Calculated properties

HSE06 on r2SCAN geometries run on amorphous InGaZnO4 of low density (5.24 g/cm³), O atom (bonded to 1 In, 2 Ga and 1 Zn; 3.48 Å from the defect) at interstitial H (charge +1; as a hydroxyl; nearest metals Ga at 2.4 Å, Zn at 2.5 Å, In at 2.9 Å, Zn at 2.9 Å and Zn at 3.0 Å) (remark: such values missed their lab check; a learned potential made the glass; includes a lasting rearrangement of the glass) finished: ¹⁷O QCC (C_Q) = 2.80 MHz